r²SCAN run on cubic PtCr3 in Pm-3n finished: d(log moment)/d(log volume) = 1.69, hydrostatic bulk modulus = 121 GPa